Simulation summary

| Crystal | System | Functional | Remark | Result |
|---|---|---|---|---|
| aluminum nitride AlN | substitutional yttrium on the aluminum site, defect charge q = 0, n_def = 1 × 10^20 cm^-3, orientation-averaged | r2SCAN + T-matrix and Boltzmann transport | this method missed its lab check | lattice thermal conductivity κL at 300 K in the mass-only approximation for defect scattering 165 W m-1 K-1; LTC at 300 K with the defect modelled solely by changes in interatomic force constants 181 W m-1 K-1 |
| 4H-CSi | substitutional gadolinium on the silicon site, 4H, Si(k) site, q = -1, defect concentration 1×10²⁰ cm⁻³, free-carrier scattering neglected, directionally averaged | HSE06 (partly with r2SCAN force constants) + T-matrix and Boltzmann transport | the same calculation in r2SCAN missed its lab check on dopants that give free carriers; the defect's scattering is probably a little low; from a small supercell, whose images affect the defect strongly | kL (T = 300 K, boundary scattering length 20 nm) 25.9 W m-1 K-1; kL (T = 300 K, boundary scattering length 100 nm) 55.1 W m-1 K-1; kL (T = 300 K, boundary scattering length 1000 nm) 83.6 W m-1 K-1 |